Simulation summary

a freestanding (011)-oriented Hf0.5Zr0.5O2 thin film 8 cation layers thick, cut from the ferroelectric orthorhombic Pca2_1 phase (P ∥ c, alternating Hf/Zr planes, 3 H2O(ads)/37 Å² on each face) was studied in r2SCAN+rVV10 (remark: the same calculation in HSE06 missed its lab check; sensitive to the arrangement of H; the k-mesh can miss a band edge), where its bulk-referenced ionization potential of the positively polarized surface equals 5.52 eV and its ionisation potential from the bulk valence band maximum at the negatively polarised face equals 7.82 eV.
a free-standing (100) film of 6 cation layers cut from polar orthorhombic (Pca21) HfO2 (polar axis c, with 2 H2O taken up on each face per 25 Å² cell) was studied in HSE06 on r2SCAN+rVV10 geometries (remark: not checked against measurements; sensitive to the arrangement of H; the k-mesh can miss a band edge), where its ionisation potential averaged over the two faces equals 7.08 eV, its electron affinity referenced to the mean vacuum level of the two surfaces equals 0.82 eV and its theoretical band gap (counting any surface states) equals 6.25 eV.
a freestanding (110)-oriented ZrO2 thin film 8 cation layers thick, cut from the ferroelectric orthorhombic Pca2_1 phase (polar axis along c, under -3% biaxial strain, clean surfaces) was studied in r2SCAN+rVV10 (remark: the same calculation in HSE06 missed its lab check; it may have no barrier to the lower form; only metastable; the k-mesh can miss a band edge), where its ionization energy from the bulk VBM at the surface with the higher vacuum level equals 6.98 eV and its IP (bulk VBM, lower-vacuum-level side) equals 6.11 eV.